| Formula | Symmetry | Theory | Remark | Formation energy referenced to the P4/mmm phases of HfZr2Cu and HfTa2Cu [meV/atom] |
|---|---|---|---|---|
| intermetallic HfZrTaCu | I4/mmm, No. 139 | HISS | doubtful: the cell and its end members may not have kept one structure | 16.92 |